DFT results

formula, space group, system, functional, longest center-to-vertex distance in the Ga coordination polyhedron [Å], strain perpendicular to the (001) plane [%]
InGa5Al2P2As6, Fmm2, -3% biaxial strain in the (001) plane, r²SCAN, 2.430, 2.720